Computed values

Q: What does DFT-r2SCAN give for an O atom (bonded to 2 In and 1 Zn at 1.87 to 2.13 Å) in amorphous InGaZnO4 of low density (5.53 g/cm³) (defect-free, quenched sample 2) (remark: such values missed their lab check; a learned potential made the glass)?
A: The C_Q(¹⁷O) is 5.45 MHz and the quadrupole asymmetry parameter η is 0.25.